| Compound | Symmetry | Method | Remark | Result |
|---|---|---|---|---|
| HfPt2Cu | I4/mmm | DFT (r2SCAN) | - | lowest optical phonon at the zone centre (negative if imaginary) 114.2 cm⁻¹ |
| Ca$_4$Ag | I4/m | DFT (LDA) | without LO-TO splitting | top optical phonon 180 cm-1 |